[r2SCAN+rVV10] Li8BiSb2 (space group Immm, #71): elongation of the equilibrium shape = 1, flatness of the equilibrium shape = 1.062, share of the equilibrium shape on its main form of face = 34 %, mean surface energy of the equilibrium shape = 0.57 J/m², formation energy of a 5 nm particle = -0.563 eV per atom, sphericity of the equilibrium shape = 0.92
[DFT (r2SCAN)] TiTa8W2 (space group C2/m, #12): elongation of the equilibrium shape = 1.06, flatness of the equilibrium shape = 1.014, mean surface energy of the equilibrium shape = 2.74 J/m², formation energy of a 5 nm particle = 0.352 eV per atom, sphericity of the equilibrium shape = 0.95
[DFT (r2SCAN)] SrNi4O8 (space group R-3m, #166): elongation of the equilibrium shape = 1, flatness of the equilibrium shape = 1.16, mean surface energy of the equilibrium shape = 0.871 J/m², formation energy of a 5 nm particle = -1.287 eV per atom
[DFT (r2SCAN)] FePd5 (space group Cmmm, #65): elongation of the equilibrium shape = 1.01, flatness of the equilibrium shape = 1.06, mean surface energy of the equilibrium shape = 1.657 J/m², formation energy of a 5 nm particle = 0.058 eV per atom, sphericity of the equilibrium shape = 0.94
[DFT (r2SCAN)] V6IrGe (space group Pm-3, #200): elongation of the equilibrium shape = 1, flatness of the equilibrium shape = 1, share of the equilibrium shape on its main form of face = 33.5 %, mean surface energy of the equilibrium shape = 2.73 J/m², formation energy of a 5 nm particle = -0.170 eV per atom, sphericity of the equilibrium shape = 0.97
[DFT (r2SCAN)] Mn3Ni9Ga4 (space group P4/mmm, #123): elongation of the equilibrium shape = 1, flatness of the equilibrium shape = 1.03, mean surface energy of the equilibrium shape = 1.81 J/m², formation energy of a 5 nm particle = -0.181 eV per atom, sphericity of the equilibrium shape = 0.92
[DFT (r2SCAN)] BaMnS2 (space group Pnma, #62): elongation of the equilibrium shape = 1.06, flatness of the equilibrium shape = 1, share of the equilibrium shape on its main form of face = 36 %, mean surface energy of the equilibrium shape = 0.543 J/m², formation energy of a 5 nm particle = -1.698 eV per atom, sphericity of the equilibrium shape = 0.91
[DFT (r2SCAN)] Hf5ZrN5 (space group C2/m, #12): elongation of the equilibrium shape = 1.01, flatness of the equilibrium shape = 1.018, share of the equilibrium shape on its main form of face = 32 %, mean surface energy of the equilibrium shape = 1.74 J/m², formation energy of a 5 nm particle = -1.546 eV per atom, sphericity of the equilibrium shape = 0.83
[r2SCAN+rVV10] cubic indium(III) phosphide (space group F-43m, #216): elongation of the equilibrium shape = 1, flatness of the equilibrium shape = 1, share of the equilibrium shape on its main form of face = 93 %, mean surface energy of the equilibrium shape = 0.86 J/m², formation energy of a 5 nm particle = -0.172 eV per atom, sphericity of the equilibrium shape = 0.92 [experiment: surface energy 0.86 J/m² (single crystal, (110) face, indentation bend fracture)]
[DFT (r2SCAN)] Nd5Co2O12 (space group C2/m): elongation of the equilibrium shape = 1.1, flatness of the equilibrium shape = 1.08, share of the equilibrium shape on its main form of face = 48 %, mean surface energy of the equilibrium shape = 0.85 J/m², formation energy of a 5 nm particle = -2.671 eV per atom, sphericity of the equilibrium shape = 0.86
[r2SCAN+rVV10] Li2WO3(TeO3) (space group P21/c) (remark: with most of the surface rearranged): elongation of the equilibrium shape = 1.15, flatness of the equilibrium shape = 1.15, share of the equilibrium shape on its main form of face = 27 %, mean surface energy of the equilibrium shape = 0.73 J/m², formation energy of a 5 nm particle = -1.978 eV per atom, sphericity of the equilibrium shape = 0.935
[DFT (r2SCAN)] NbP (niobium monophosphide) (space group I41md, #109): elongation of the equilibrium shape = 1, flatness of the equilibrium shape = 1, share of the equilibrium shape on its main form of face = 29 %, mean surface energy of the equilibrium shape = 2.32 J/m², formation energy of a 5 nm particle = -0.821 eV per atom, sphericity of the equilibrium shape = 0.97
[r2SCAN+rVV10] In8As7N (space group F-43m, #216): elongation of the equilibrium shape = 1, flatness of the equilibrium shape = 1, share of the equilibrium shape on its main form of face = 100 %, mean surface energy of the equilibrium shape = 0.636 J/m², formation energy of a 5 nm particle = -0.109 eV per atom, sphericity of the equilibrium shape = 0.91
[r2SCAN+U] ilmenite-type CuVO3 (space group R-3, #148): elongation of the equilibrium shape = 1, flatness of the equilibrium shape = 1.49, share of the equilibrium shape on its main form of face = 37 %, mean surface energy of the equilibrium shape = 0.58 J/m², formation energy of a 5 nm particle = -1.748 eV per atom, sphericity of the equilibrium shape = 0.914
[DFT (r2SCAN)] CaZrN2 (space group R-3m): elongation of the equilibrium shape = 1.04, flatness of the equilibrium shape = 1, share of the equilibrium shape on its main form of face = 100 %, mean surface energy of the equilibrium shape = 1.06 J/m², sphericity of the equilibrium shape = 0.81
[r2SCAN+rVV10] LaSn5 (space group Immm, #71): elongation of the equilibrium shape = 1.15, flatness of the equilibrium shape = 1.107, share of the equilibrium shape on its main form of face = 31 %, mean surface energy of the equilibrium shape = 0.72 J/m², formation energy of a 5 nm particle = -0.228 eV per atom, sphericity of the equilibrium shape = 0.94
[DFT (r2SCAN)] Zr8C4N3 (space group C2/m, #12): elongation of the equilibrium shape = 1, flatness of the equilibrium shape = 1, mean surface energy of the equilibrium shape = 1.72 J/m², formation energy of a 5 nm particle = -1.168 eV per atom, sphericity of the equilibrium shape = 0.81
[DFT (r2SCAN)] MnCo5Ga4 (space group P4/mmm): elongation of the equilibrium shape = 1.01, flatness of the equilibrium shape = 1, mean surface energy of the equilibrium shape = 1.793 J/m², formation energy of a 5 nm particle = -0.023 eV per atom
[r2SCAN+rVV10] Sc3SeS2 (space group Immm, #71): elongation of the equilibrium shape = 1, flatness of the equilibrium shape = 1.035, mean surface energy of the equilibrium shape = 0.70 J/m², formation energy of a 5 nm particle = -1.919 eV per atom, sphericity of the equilibrium shape = 0.81
[DFT (r2SCAN)] CoGa6Ge2 (space group P-62m) (remark: with most of the surface rearranged): elongation of the equilibrium shape = 1, flatness of the equilibrium shape = 1.09, mean surface energy of the equilibrium shape = 0.529 J/m², formation energy of a 5 nm particle = 0.141 eV per atom, sphericity of the equilibrium shape = 0.95
[r2SCAN+rVV10] trechmannite (AgAsS2): elongation of the equilibrium shape = 1, flatness of the equilibrium shape = 1.427, share of the equilibrium shape on its main form of face = 66 %, mean surface energy of the equilibrium shape = 0.37 J/m², formation energy of a 5 nm particle = -0.111 eV per atom, sphericity of the equilibrium shape = 0.89
[DFT (r2SCAN)] Cs2SrTa2O7 (space group I4/mmm, #139): elongation of the equilibrium shape = 1, flatness of the equilibrium shape = 8.2, share of the equilibrium shape on its main form of face = 82 %
[DFT (r2SCAN)] La4Zn3O9 (space group Pnma, #62): elongation of the equilibrium shape = 1.05, flatness of the equilibrium shape = 1.059, share of the equilibrium shape on its main form of face = 28 %, mean surface energy of the equilibrium shape = 1.05 J/m², formation energy of a 5 nm particle = -2.743 eV per atom, sphericity of the equilibrium shape = 0.94
[r2SCAN+rVV10] Nd4ZnTe3 (space group Cmmm, #65): elongation of the equilibrium shape = 1.03, flatness of the equilibrium shape = 1.049, share of the equilibrium shape on its main form of face = 67 %, mean surface energy of the equilibrium shape = 0.70 J/m², formation energy of a 5 nm particle = -1.163 eV per atom